Task: estimate the TASK on r2SCAN geometries result for O-substituted GaP (F-43m, 1.56% O occupancy on the P site, 3.9×10²⁰ cm⁻³) (neutral dopants arranged periodically, fixed undoped r2SCAN cell, without spin-orbit interaction) (remark: not checked against measurements).
Answer: position of the L conduction-band minimum relative to E_c before doping 0.232 eV, L-valley energy shift with respect to the CB edge due to doping 0.008 eV, conduction valley offset ΔE_Γ from the band edge (undoped host) 0.797 eV and doping-induced shift of the Γ valley relative to the conduction band edge -0.030 eV

Task: estimate the r²SCAN result for SiGe (F-43m) with O on 6.25% of the Ge sites (1.5×10²¹ cm⁻³) (ordered alloy, periodic array of neutral dopants, at the undoped r2SCAN lattice, site symmetry mm2, no spin-orbit coupling) (remark: not checked against measurements; the host is distorted throughout the cell; its carriers are neither clearly free nor bound).
Answer: position of the L conduction-band minimum relative to E_c before doping 0.421 eV